{"formula": "an isolated pair of neutral N and Si atoms", "case": "lowest electronic state found, relative to the separate atoms", "xc": "scalar-relativistic ωB97M-V", "remark": "not checked against measurements", "interaction energy (0.9 Å apart) [eV]": 37.70, "interaction energy (1 Å apart) [eV]": 19.86, "interaction energy (1.1 Å apart) [eV]": 8.637, "interaction energy (1.2 Å apart) [eV]": 1.918, "interaction energy (1.3 Å apart) [eV]": -1.864, "interaction energy (1.4 Å apart) [eV]": -3.782}